First-principles data

When a Ga atom (bonded to 6 O; to 5 O without the defect; 3.98 Å from the defect) at an O vacancy with one H 2.2 Å away (charge -1; as H on metal; the missing O was bonded to 4 In; the metals nearest to the vacant site are In at 1.8 Å, In at 2.0 Å, In at 2.4 Å, In at 2.6 Å and In at 3.7 Å) in amorphous oxide with a metal composition of In:Ga:Zn = 3:1:1 is calculated with r²SCAN (remark: not checked against measurements; a learned potential made the glass; it may ionize in a larger cell; metals trap two of the electrons, and in HSE06 such forms are almost never as stable as charge +1; without the cell's charged background, about 0.2 eV higher per unit of positive charge; with the core hole its sign may differ), the initial-state gallium 1s core-electron binding energy minus its mean value in the film without defects is 0.01 eV and the initial-state contribution to the Ga 1s binding energy shift, referenced to the same atom with no defect present is -0.09 eV.
When the (Zn(In) + Hf(In)) complex in bixbyite In2O3 (in its lowest form at each charge) is calculated with HSE06 (remark: not checked against measurements), the lowest eigenvalue of the elastic dipole tensor in charge state 0 (positive for lattice expansion) is -6.4 eV, the median of the three elastic dipole tensor eigenvalues for the defect with charge 0 (positive when the crystal tends to expand) is -5.0 eV and the P_1 in the 0 charge state (elastic dipole principal values ordered P_1 ≥ P_2 ≥ P_3, positive for dilatation of the crystal) is -4.8 eV.
We ran PBEsol ΔSCF on r²SCAN+rVV10 geometries on a surface Ta atom (bonded to 5 O, and to N of the adsorbate; 3.7 Å below the adsorbate-free surface's top heavy atom) beside the adsorbed product of the step O-Ti(NMe2)3* + H2O → O-Ti(NMe2)2(OH)* + HNMe2 (earlier: Ti(NMe2)4 binds at O-H and loses NMe2 as HNMe2) on amorphous Ta2O5 with 4.7 OH groups/nm² (coverage 0.79 per nm²) (remark: its lab check passed, but had no case like this; one small patch, and a learned potential made the glass; the surface is metastable, as it has a lower form; the product may have lower forms; less sure for a transition metal in a compound) and found that its binding energy offset of the tantalum 4f7/2 photoemission peak from the substrate's own peak is -0.34 eV.
When the reaction Ru(CH2CHCH2)2(cod)* → Ru(cyclo[CCH2CH2CHCHCH2CH2CH])(CH2CHCH2)2* + H* on Ru(0001) precovered with 1.9 CH2CHCH2 per nm² (1.59 nm² cell, cod: 1,5-cyclooctadiene) is calculated with harmonic transition-state theory on rev-vdW-DF2 (remark: this method missed its lab check on clean surfaces' barriers; the barrier may be too high, as the path starts above the reactants' lowest state; any barrier to entering the layer is left out; may be too fast, as any rise to the separated fragments isn't counted), the log10 γ (reaction probability per gas-phase collision with the surface, no blocking by the layer, 300 °C) is -3.1.